Computed values

Ba2La2FeCrTi2O12 (space group Pm), (100) surface
functional: DFT-r2SCAN
surface energy: 1.26 J/m²

BrCsPb26Se26(210) slab (space group Fm-3m)
functional: DFT-r2SCAN
remark: perhaps lowered by a distortion
surface energy: 0.26 J/m²

O23Zr12(010) slab (space group P1)
functional: DFT-r2SCAN
remark: may be polar
surface energy: 1.41 J/m²

Ca7GeTe8F48 (space group R3m), (01-12) surface
functional: DFT-r2SCAN
remark: perhaps lowered by a distortion
surface energy: 0.16 J/m²

KNbO6Te(112) slab (space group P4_1)
functional: DFT-r2SCAN
remark: may be polar
surface energy: 1.05 J/m²

Ta2S3 (space group P21/m), (10-1) surface
functional: DFT-r2SCAN
surface energy: 0.24 J/m²

Be3Ir4V(012) slab (space group Pmmn)
functional: DFT-r2SCAN
surface energy: 3.02 J/m²

Be4Ga2Ge2Si3Th5(131) slab (space group Cmcm)
functional: DFT-r2SCAN
surface energy: 1.34 J/m²

AuVO4 (space group C2/c), (11-1) surface
functional: DFT-r2SCAN
remark: may be polar
surface energy: 0.81 J/m²

IrMgOsV(001) slab (space group Pmma)
functional: DFT-r2SCAN
surface energy: 1.76 J/m²

HfSe(102) slab (space group I4_1md)
functional: r2SCAN+rVV10
surface energy: 1.78 J/m²

C3NbV5(021) slab (space group C2/m)
functional: DFT-r2SCAN
surface energy: 2.96 J/m²

Pt9As6Te2 (space group Fm-3m), (110) surface
functional: r2SCAN+rVV10
surface energy: 0.94 J/m²

AlBaO6SrTa(10-13) slab (space group P6_3/mmc)
functional: DFT-r2SCAN
surface energy: 1.46 J/m²

Cr4Nb9S16(10-1) slab (space group C2)
functional: DFT-r2SCAN
surface energy: 0.99 J/m²

Al9BaCsMg7N16Sr2(010) slab (space group P1)
functional: DFT-r2SCAN
remark: may be polar
surface energy: 1.26 J/m²

Ga2La6Ru(20-21) slab (space group P-62m)
functional: DFT-r2SCAN
surface energy: 0.81 J/m²

Ga24H2N27Zn3(11-20) slab (space group R3m)
functional: DFT-r2SCAN
surface energy: 1.63 J/m²

Na4RhH5 (space group I4/m), (100) surface
functional: r2SCAN+rVV10
remark: perhaps lowered by a distortion
surface energy: 0.21 J/m²

Mg3B2N4 (space group Ccce), (102) surface
functional: DFT-r2SCAN
surface energy: 0.90 J/m²

Mg11Zn4TiS16 (space group I-42m), (100) surface
functional: DFT-r2SCAN
surface energy: 0.90 J/m²

Ag23O32RhSb7Sn(010) slab (space group C2)
functional: DFT-r2SCAN
remark: perhaps lowered by a distortion
surface energy: 0.76 J/m²

CoGa2Nb5(101) slab (space group I4/mcm)
functional: DFT-r2SCAN
surface energy: 2.38 J/m²

BiLuNa2Te4(121) slab (space group P2/c)
functional: r2SCAN+rVV10
surface energy: 0.39 J/m²

CaN2W(0001) slab (space group P-6m2)
functional: DFT-r2SCAN
surface energy: 1.78 J/m²

Au2CsSb2Sc(0001) slab (space group P6_3/mmc), alternate slab termination
functional: DFT-r2SCAN
surface energy: 0.50 J/m²

MgPt2Si(11-21) slab (space group P6_3/mmc)
functional: DFT-r2SCAN
surface energy: 1.46 J/m²

HfV2 (space group P63/mmc), (10-12) surface
functional: DFT-r2SCAN
surface energy: 2.14 J/m²

AlLiMo2N4(010) slab (space group Pnnm)
functional: DFT-r2SCAN
remark: may be polar
surface energy: 3.71 J/m²

AgHfSbSe4(100) slab (space group P4_122)
functional: DFT-r2SCAN
surface energy: 0.27 J/m²

NaLaTi2O6 (space group C2/m), (110) surface
functional: DFT-r2SCAN
surface energy: 1.14 J/m²

Zr5W3Re4Si6 (space group Amm2), (101) surface
functional: DFT-r2SCAN
surface energy: 2.57 J/m²